Computed values

We ran HSE06 on Cu4Zn2SiGeS8 (Amm2) and found that its calculated smallest direct gap is 1.947 eV. In experiments on In2Ge2O7 (C2/m), the band gap is 4.43 eV. We ran PBEsol on In2Ge2O7 (Fd-3m) and found that its calculated smallest direct gap is 1.380 eV.